Simulation summary

According to SevenNet-0 (machine-learned potential), HfZrSeSTe<sub>2</sub> (space group C2/m, monoclinic) (remark: doubtful: it includes the strain energy of another functional's geometry) has an E<sub>mix</sub> (ref. HfZrSe<sub>2</sub>Te<sub>2</sub> and HfZrS<sub>2</sub>Te<sub>2</sub>, both P-3m1) of 1.242 meV per atom.
At the PBEsol+DMFT level, NiC<sub>2</sub>N<sub>2</sub>SeS (space group Cm, monoclinic) shows a largest screened d-shell local moment in the paramagnetic phase of 1.749 μ_B and a largest instantaneous d-shell magnetic moment of 1.835 μ_B.
At the BLYP level, Cr substituting for Ta in C15 TaCo2 (space group Fd-3m) (1 in 8) shows a DOS within ~0.4 eV of E<sub>F</sub> of 1.495 states/eV per atom, a spin polarization near the Fermi level of -6.40 %, a total magnetic moment per cell of 6.112 μ_B and a largest atomic spin magnetic moment of 2.442 μ_B.
At the PBEsol level, the Co<sub>4</sub>PdAl<sub>5</sub>(1 1 0) surface (space group P4/mmm, tetragonal) (thickness t = 7.9 Å) shows a DOS within ~0.2 eV of E<sub>F</sub> of 0.764 states/eV per atom.
According to MACE-MPA-0 (machine-learned potential), a neutral As vacancy (site 3 of 3) in Ga7P2As3Sb2 (space group P1) (28-atom cell, from the pure elements) has an energy of formation of 2.48 eV.
At the PBEsol level, the (10-10) surface of Sc4Ru3Ga (space group R-3m) (5.2 Å film) shows a DOS within ~0.2 eV of E<sub>F</sub> of 0.638 states/eV per atom.
At the SCAN+rVV10 level, arsenic-site bismuth (site 3 of 5) in In<sub>4</sub>Ga<sub>4</sub>P<sub>3</sub>As<sub>5</sub> (space group Pm, monoclinic) (1 out of 10) (remark: doubtful: it includes the strain energy of another functional's geometry) shows a substitution energy E<sub>sub</sub> of 1.14 eV.
At the r²SCAN+D3(BJ)+SOC level, the SrPtGe(0 0 1) surface (space group P2<sub>1</sub>3, cubic) (thickness t = 6.6 Å) shows a γ<sub>surf</sub> of 1.26 J/m^2.